Calculated properties

| Compound | Case | Method | Remark | Hole optical mass from rigid-band filling of the pure host to the same carrier concentration [m0] | Bare plasma frequency ωp of the pristine host under rigid-band p-type doping to the same carrier density [eV] |
|---|---|---|---|---|---|
| SiGe (F-43m) with Zn on 6.25% of the Ge sites (1.5×10²¹ cm⁻³) | ordered alloy, periodic array of neutral dopants, at the undoped r2SCAN lattice, no spin-orbit coupling | LAK on r²SCAN geometries | the same calculation in HSE06 missed its lab check | 0.405 | 3.16 |